First-principles data

formula & space group & functional & remark & magnetization M [μB/atom] \\
\hline
Sr2BeSi & P63/mmc & r2SCAN+rVV10 & the magnetic order is undecided & 0.04 \\
Hf2HSe & P4/nmm & r2SCAN+rVV10 & - & 0.00 \\
Al₂Sr₂Ge₂Te & R3̄m & r²SCAN & - & 0.00 \\
Cu₃YO₆ & C2/m & r2SCAN+U+rVV10 & - & 0.00 \\
Ru₃B & P3̄1m & r²SCAN & - & 0.00 \\
Li3AcN2 & Ia-3 & r²SCAN & - & 0.00 \\
CuScSi & P6₃/mmc & r²SCAN & - & 0.00 \\
Al₂GaP₃ & Cc & r²SCAN & - & 0.00 \\
AuRuTa₂ & I4/mmm & r²SCAN & - & 0.00 \\
Pt₁₆Co₈BP₃ & P4mm & r²SCAN & the magnetic order is undecided & 0.00 \\
AuGeP & R3m & r²SCAN & - & 0.00 \\
AlGa₂Hf & I4/mmm & r²SCAN & - & 0.00 \\
Ti2BC & C2/m & r²SCAN & - & 0.00 \\
Ga₁₅CdCu₁₆Se₁₆S₁₅At & P1 & r2SCANh & - & 0.00 \\
CaAuBF₁₀ & P3 & optB88-vdW & - & 0.00 \\
PdK₂Cs₂Te₂Cl₂ & Cmmm & r2SCAN+rVV10 & - & 0.00 \\
BePb₂Si₂O₇ & C2/c & r²SCAN & - & 0.00 \\
SbSeCl & P321 & r2SCAN+D4 & - & 0.00 \\
Nb₄Cd₃HgO₁₄ & C2 & r²SCAN & - & 0.00 \\
Y₂SiS & R3̄m & r2SCAN+rVV10 & - & 0.00 \\
Mo₄UAl₃O₂₀ & P1̄ & r2SCAN+U & the magnetic order is undecided & 0.04 \\
TiPdF₈ & C2 & r2SCAN+rVV10 & - & 0.00 \\
NiB & Pnma & revTPSS & - & 0.00 \\
AlSc₄N₃ & Cmcm & r²SCAN & the magnetic order is undecided & 0.05 \\
In₃AsTe₃ & I4̄3m & r2SCAN+rVV10 & - & 0.00 \\
WScYN₄ & Pnma & r²SCAN & - & 0.00 \\
Ni2Sb & R-3m & r²SCAN & - & 0.00 \\
Nb₂BaO₆ & P3̄1m & r²SCAN & - & 0.00 \\
Ca2Si5N8 & Cc & HSE06 & - & 0.00 \\
Mg₂C₃ & C2/m & r²SCAN & - & 0.00 \\
Zr₄N₅Te & P3̄m1 & r²SCAN & - & 0.00 \\
Al₁₂Co₁₀CaLi₇ & Amm2 & r²SCAN & the magnetic order is undecided & 0.00 \\